Calculated properties

formula & symmetry & method & bulk modulus [GPa] & measured \\
\hline
Y-Fe-Co compound YFe$_{3}$Co$_{2}$ & P6/mmm, hexagonal & r2SCAN & 138 & - \\
titanium vanadium oxide TiV$_{2}$O$_{6}$ & Pmn2$_{1}$, orthorhombic & r2SCAN+U & 204 & - \\
Be$_{36}$C$_{30}$Mg$_{2}$Ta$_{8}$V$_{3}$ & P4/mmm, tetragonal & r2SCAN & 225 & - \\
vanadium oxide V$_{2}$O$_{5}$ & C2/c, monoclinic & r2SCAN+rVV10 & 34 & V2O5 (Pmmn): bulk modulus 50 GPa \\
copper niobium telluride CuNb$_{2}$Te$_{4}$ & Pm, monoclinic & r2SCAN & 61 & - \\
zinc oxide ZnO & Pa-3, cubic & r2SCAN & 144 & ZnO (P63mc): bulk modulus 139.4 GPa (adiabatic) \\
V8WGe & P2/m & r2SCAN & 201 & - \\
Cl$_{9}$Mn$_{5}$Te & P2$_{1}$/c, monoclinic & r2SCAN+rVV10 & 41 & - \\
WBC & Pnma & r2SCAN & 360 & - \\
magnesium manganese tin antimonide Mg$_{2}$Mn$_{2}$SnSb & P4mm, tetragonal & r2SCAN & 55 & - \\
Al$_{2}$C$_{3}$N$_{6}$ & R-3c, rhombohedral & r2SCAN & 113 & - \\
lithium iron nitride LiFeN & Pmn2$_{1}$, orthorhombic & LDA & 122 & - \\